DFT results

Ga₃Al₃N₅P (space group Cm), neutral N vacancy (VN) (site 4 of 5), 36-atom simulation cell, with respect to the elemental phases by MACE-MPA-0 (machine-learned potential) -> defect formation energy 4.34 eV
intermetallic Pt₁₂AgZn₃ (space group P4/mmm), neutral Pt vacancy (VPt) (site 5 of 5), 32-atom simulation cell, with respect to the elemental phases by DFT (r2SCAN) -> defect formation energy 1.14 eV